monoclinic HfO2 (space group P21/c), interstitial W, net spin 1 μB at charge +1 and 0 μB at charge 0
functional: HSE06
remark: the spin is unsure; the host also self-traps holes; such energies were too low in their lab check
vertical emission energy if radiative (hole capture at charge 0): 3.56 eV
vertical photoionization energy (hole release from charge +1): 5.27 eV

diamond cubic Si (space group Fd-3m), Ge(Si)-Au(Si) pair, M_tot = 3 μ_B at q = 0, M_tot = 2 μ_B at q = -1, metastable state at q = -1
functional: HSE06
remark: the spin is unsure; the pair isn't bound at some charges; such energies were too low in their lab check
vertical emission energy if radiative (electron capture at charge 0): 0.24 eV
vertical photoionization energy (electron release from charge -1): 0.55 eV
vertical emission energy if radiative (hole capture at charge -1): 0.59 eV
vertical photoionization energy (hole release from charge 0): 0.90 eV

ordered Hf0.5Zr0.5O2 (space group Pc), Ag(Hf) center, spin state with total moment 1 μB for defect charge 0 and 0 μB for defect charge -1
functional: DD-r2SCAN
remark: the host also self-traps holes; such values missed their lab check
vertical emission energy if radiative (hole capture at charge -1): 0.52 eV
vertical photoionization energy (hole release from charge 0): 2.84 eV